Computed values

When OH on β-Si₃N₄(0001) terminated by 6.0 Si-H plus 6.0 NH per nm² (intact molecule, surface coverage 0.67 nm^-2) is calculated with r²SCAN+rVV10 (remark: at best metastable, as a reacted form is lower in r2SCAN+rVV10; a bond of the surface opens), the minimum O-Si distance between adsorbate O and surface Si is 1.63 Å, the shortest H-bond distance r(H···O), surface N-H donor is 2.01 Å and the largest O-H bond length change upon adsorption is 0.024 Å. We ran RPBE on r²SCAN+rVV10 geometries on a polar tetragonal (P4mm) PbTiO₃(001) slab between the (001) faces of two short-circuited platinum electrodes (17 cation planes, PbO-terminated, fcc Pt strained to the film, abrupt single-domain model, Ba in place of all the outermost cations at the top interface, polarized toward the top interface) (remark: not checked against measurements; carriers spilled into the film in r2SCAN+rVV10, so barriers and fields reflect a pinned band edge, not the interface) and found that its change in electron barrier height at the top interface relative to the stoichiometric interface is -0.87 eV. We ran r2SCAN on Nb-vacancy-assisted migration of Nb-site Ru in Nb (path: the lowest for long-range travel) (remark: a loosely converged saddle; an unconfirmed saddle; the same calculation in PBEsol missed its lab check) and found that its lowest principal value of the elastic dipole difference, saddle point minus orientation-averaged ground state (positive = expansive) is -3.2 eV, its intermediate principal value of the saddle-point elastic dipole tensor relative to the orientation-averaged ground state (positive = expansive) is 2.5 eV and its largest eigenvalue of ΔP_ij = P_ij(saddle) − ⟨P_ij(ground state)⟩ averaged over orientations (positive for lattice expansion) is 2.5 eV. When Sc on Zn's site in wurtzite ZnO in P63mc (in its lowest form at each charge) is calculated with r2SCAN (remark: not checked against measurements), the relaxation volume (charge state +1, electron reservoir at the VBM) is 6.4 Å³, the trace of the relaxation volume tensor for q = +1, E_F at the CBM is 8.1 Å³, the dΔE_f/dε for (001) in-plane biaxial strain (positive in tension), q = +1, ε_F = 0 at the VBM is -92 meV/% and the strain coefficient of the formation energy for uniaxial stress along [100], tension positive, charge state q = +1, E_F = VBM is -24 meV/%. When an O atom (neighbours Ga at 1.93 Å (which has 4 O), Zn at 1.95 Å (4 O), Zn at 2.07 Å (4 O), In at 2.38 Å (6 O)) in amorphous phase of In-Ga-Zn-O with 2:1:3 cation stoichiometry (quench 6, defect-free, rearranged to lower energy, 1 eV broadening, energies calibrated to expt. ZnO peak) is calculated with r²SCAN with half a core hole (remark: such values missed their lab check; a learned potential made the glass), the onset energy of the oxygen K-edge NEXAFS spectrum at the 0.25 Mb level is 532.30 eV, the O K-edge XAS intensity-weighted average energy (IWAE, 528–548 eV) is 538.36 eV, the X-ray absorption peak energy E_p (O K edge, 1st of 4 peaks) is 534.6 eV, the O K-edge photoabsorption peak location (no. 2 of 4) is 537.3 eV, the position of the 3rd of 4 oxygen K-edge X-ray absorption peaks is 543.4 eV and the O K-edge XANES peak energy (peak 4 of 4) is 546.7 eV. When the first transition state in the aqueous cleavage of the Si-N bond of Si(OPO(OH)2)(OH)2-NHSiH3 (a cluster model of nitride in phosphoric acid) by F⁻ with NH4⁺ (3 further explicit waters, etchant at 1 mol/L, its parts already together, associative path; at this point: Si-F forms) is calculated with ωB97M-V/SMD//B3LYP-D4, the Si-N WBO (bond to leaving group) is 0.54, the q_IAO(central Si) is 1.89 e, the charge of the departing N atom in the intrinsic atomic orbital basis is -0.96 e and the Wiberg bond order of the Si–F bond being formed is 0.16. When 6L MoS₂ with layer sequence AbA–BcB–AbA–CaC–BcB–CaC (bottom to top) (stacking listed bottom to top, anions in uppercase) is calculated with optB86b-vdW (remark: not checked against measurements), the change in average atomic-site electrostatic potential from layer 1 to layer 2 (numbered from the bottom up) is -48.6 mV, the change in average atomic-site electrostatic potential from layer 2 to layer 3 (numbered from the bottom up) is 57.9 mV, the change in average atomic-site electrostatic potential from layer 3 to layer 4 (numbered from the bottom up) is 59.5 mV, the change in average atomic-site electrostatic potential from layer 4 to layer 5 (numbered from the bottom up) is 58.1 mV and the change in average atomic-site electrostatic potential from layer 5 to layer 6 (numbered from the bottom up) is -65.4 mV. When a Gd dopant on an Al site (Gd_Al) in MgAl₂O₄ spinel in Fd3̄m, No. 227 is calculated with r2SCAN, the Bader charge of the Gd atom in charge state 0 is 2.12 e. When SiH₃Cl adsorbed on the Si-terminated (011) surface of MnP-type RhSi (axes b < a < c) with 20.2 Rh per nm² adsorbed beforehand (in-plane cell area 1.58 nm²) is calculated with optB88-vdW//rev-vdW-DF2 (remark: the same calculation in rev-vdW-DF2 missed its lab check on clean surfaces; an adsorbed state may be short-lived; it may split as it lands), the chemisorption or physisorption energy (negative if bound) is -0.71 eV. We ran HSE06 ΔSCF on a C atom (bonded to 4 Si at 1.86 to 1.93 Å; 2.1 Å from the defect's centre; 6.3 Å into the 4H-SiC from the interface at the Si face (0001) of 4H-SiC) at a Si vacancy (charge -2; 5.8 Å into the 4H-SiC from the interface at the Si face (0001) of 4H-SiC) in a stack of SiO₂ on the (0001) and (000-1) surfaces of 4H-SiC (remark: atoms' shifts narrowly missed their lab check; one small model of the interface) and found that its C 1s binding energy shift with respect to the average in the interior of defect-free 4H-SiC is -1.29 eV. We ran r2SCAN on fluorine replacing carbon at the silicon core of the Lomer edge dislocation in cubic SiC in F4̄3m, No. 216 (Burgers vector 1/2⟨110⟩, line along ⟨110⟩, glide plane (001), core structure: 5/7 ring, one defect per 12.3 Å of line) (remark: an electronic state is unsure; the crystal between the cell's cores is strongly sheared) and found that its shortest interatomic distance from F in the bulk crystal (charge state +2) is 1.79 Å, its Lowdin charge of F, bulk defect in charge state +2 is -0.43 e and its Hirshfeld moment on the F atom in the bulk crystal (q = +2) is 0.05 Bohr magnetons. We ran r2SCAN on an In atom (bonded to 5 O at 2.14 to 2.20 Å) in amorphous phase of In-Ga-Zn-O with 3:1:1 cation stoichiometry (melt-quench model no. 5, without defects) (remark: such values missed their lab check, which had only other elements; a learned potential made the glass) and found that its ¹¹⁵In quadrupolar coupling constant C_Q is 205 MHz and its η_Q is 0.22. When a Si dangling bond (backed by three Si) near the interface of HfO2 on Si(001) (0.6 Å into the Si from interface 1, the upper (001) face of Si against HfO2, total charge 0, reaction: Si-F + H2O → Si-OH + HF) is calculated with HSE06 (remark: one path at one site in one model; the bonds that change differ from those named; an end point may not be fully relaxed; more than one step, with one saddle converged; not checked against measurements), the E_a (forward) is 0.89 eV. We ran r2SCAN on H in an interstitial position neighboring N on the B site (Hᵢ–N_B) in h-BN in P6₃/mmc, No. 194 (defect charge +1, lattice constants taken from experiment) (remark: such values missed their lab check) and found that its initial-state ΔBE(N 1s) vs. defect-free crystal (single atom at r = 0.5 Å from defect center) is 7.94 eV, its N 1s binding-energy shift from the defect-free crystal in the initial-state approximation (average of 3 atoms 1.7 Å from the defect center) is 3.08 eV, its initial-state ΔBE(N 1s) vs. defect-free crystal (single atom at r = 2.4 Å from defect center) is 1.21 eV and its initial-state ΔBE(N 1s) vs. defect-free crystal (single atom at r = 3.0 Å from defect center) is 1.05 eV. When H in an interstitial position neighboring a Ca dopant on a Hf site (Hᵢ–Ca_Hf) in baddeleyite-type HfO₂ (charge 0, spin 1/2, about C1 symmetry, nucleus: Ca with 1 H at 2.18 Å and 7 O at 2.21 to 2.48 Å, part of the defect, 2.48 Å from the atom with the most spin) is calculated with HSE06 (remark: this charge is never the stable one), the Voronoi spin population of the atom is 0.007 electrons, the integrated p spin density inside the atomic PAW sphere is 0.002 electrons and the d-orbital spin population in the atom's PAW sphere is 0.003 electrons. When an O atom (bonded to 2 In and 1 Ga at 1.84 to 2.20 Å) in amorphous phase of In-Ga-Zn-O with 2:3:1 cation stoichiometry (melt-quench model no. 4, without defects) is calculated with r2SCAN (remark: such values missed their lab check; a learned potential made the glass), the ¹⁷O quadrupole coupling C_Q (eQV_zz/h) is 4.15 MHz and the η_Q is 0.44.